Calculated properties

| Compound | System | Functional | Remark | Result |
|---|---|---|---|---|
| CH3NCH2 surface species on a NiAl(100) slab with aluminum termination | - | rev-vdW-DF2 | this method missed its lab check | chemisorption or physisorption energy (negative if bound) -2.70 eV; E_form (ref. CH4(g), NH3(g), H2(g)) 0.41 eV |
| 4H-SiC | potassium incorporated on the carbon sublattice, 4H polytype, hexagonal (h) C site, charge +1, 2 unpaired electrons, no free-carrier scattering, 1e20 defects/cm³, averaged over directions | r²SCAN + T-matrix and Boltzmann transport | this method missed its lab check on dopants that give free carriers; the defect's scattering is probably a little low; leaves out scattering by the defect's spin or reorientation | reduction in lattice thermal conductivity at 300 K 60 %; defect-induced thermal resistivity at 300 K 3.5 m K/kW |